[GGA-PBE] ScZn2Se3F [P-6m2] (remark: doubtful: it includes the strain energy of another functional's geometry): formation energy = -1.28 eV per atom
[PET-OMat-S (machine-learned potential)] Ni3Sn-type La3Al [P6_3/mmc, no. 194]: formation energy = -0.20 eV per atom
[PET-OMat-S (machine-learned potential)] ordered PdGe0.5Si0.5 [Pmm2, no. 25]: formation energy = -0.35 eV per atom
[PET-OMat-S (machine-learned potential)] thiospinel MnCr2S4 (remark: not the ground state): formation energy = -0.71 eV per atom
[DFT-LDA] GeMgSeTe [P4/mmm, no. 123]: formation energy = -0.59 eV per atom
[DFT-LDA] ordered Ge1.5Si0.5C [P3m1, no. 156] (remark: doubtful: it includes the strain energy of another functional's geometry): formation energy = 0.40 eV per atom
[MACE-MPA-0 (machine-learned potential)] ordered Zn0.5Cd0.5Ge0.5Si0.5O3 [R3, no. 146]: formation energy = -1.90 eV per atom
[WC] Au2Ni3Sb2 [Cm] (remark: doubtful: it includes the strain energy of another functional's geometry): formation energy = -0.09 eV per atom